DFT results

formula; space group; theory; remark; highest zone-center phonon [cm-1]
LaCu3O4; Pm-3n; DFT (r2SCAN); without LO-TO splitting; 562
SrLaAgSe2S; Cmcm; r2SCAN+rVV10; without LO-TO splitting; 249